compound	symmetry	functional	remark	result
Mg$_2$LaNbO$_6$	No. 87	PBEsol	doubtful	hole effective mass (harmonic mean over directions) 1.323 mₑ
CdSbO$_2$F	No. 11	HSE06+D3(BJ)	without LO-TO splitting	maximum zone-center phonon frequency (no LO-TO splitting) 692 cm⁻¹